Simulation summary

r2SCAN meta-GGA predicts that the (101) face of Ge3K2LiRbSi (Pmn21) has a surface energy γ of 0.2 J m⁻².

r2SCAN meta-GGA predicts that the (10-1) face of FeO6RuSr2 (P1) (remark: may be polar) has a surface energy γ of 1.4 J m⁻².